DFT results

| Compound | Space group | Case | Theory | Remark | Result | lab value |
|---|---|---|---|---|---|---|
| orthorhombic Y2Au4Zn5 | Fmmm | - | vdW-DF3-opt1 | - | density of states within about 0.4 eV of the Fermi level 0.379 states/eV per atom | - |
| Sc2Se3 | P-3m1 | sheet, 2 layers | r2SCAN+D3(BJ) | - | calculated smallest direct gap 2.252 eV | bulk Sc2Se3 (Fddd): band gap = 2.13 eV |
| rhombohedral BaNiCu2 | R3m | neutral vacant Cu site (site 2 of 2), 32-atom cell, from the pure elements | r2SCAN+rVV10 | - | formation energy 0.96 eV | - |
| monoclinic La2PdZn | P21/m | (010) facet, 9.2 Å film | hybrid DFT (HSE06) | - | density of states within about 0.2 eV of the Fermi level 0.605 states/eV per atom | - |
| monoclinic Sb2Te5 | C2/m | atomically thin sheet, 1 layer | HISS+SOC | - | electron affinity 4.21 eV | - |
| hexagonal ordered Zr0.5Ti0.5B2 | P6/mmm | - | r2SCAN+D3(BJ) | - | calculated band gap 0.00 eV | - |
| monoclinic Cd3Zn3S4Se2 | C2 | (100) facet, 6.0 Å film | HSE12 | - | ionization energy 6.69 eV | - |
| tetragonal SrRuIrGa2 | I-4m2 | neutral antisite Ir on the Ga sublattice, 25-atom cell | DFT (r2SCAN) | - | mean outward shift of the defect site's first shell of neighbours -0.063 Å; largest shift of a host atom 0.141 Å | - |
| Mg2CdZn3S6 | Cm | Br substituting for S (next to 2 Cd and 2 Zn), 1 in 12 | hybrid DFT (HSE06) | doubtful: the moment doesn't fit the electron count, so bands are partly filled on this k-mesh | calculated widest gap near the Fermi level 2.474 eV; calculated gap between filled and empty levels 0.000 eV; net spin moment of the cell 0.750 μB; largest spin moment on one atom 0.075 μB | - |
| cubic TiMnCoSn | F-43m | neutral antisite Mn on the Ti sublattice, 32-atom cell, from the pure elements | r2SCAN+rVV10 | doubtful: the cells may be in different spin or electronic states, so their differences needn't come from the stated change | formation energy 1.14 eV | - |
| Ba2SnTe3 | C2/c | - | DFT-PBEsol | - | volume 39.0 Å³/atom | - |
| tetragonal WAl | P4/nmm | (101) facet, 11.3 Å film | PET-OMAD-S (machine-learned potential) | - | surface energy 2.84 J/m2 | - |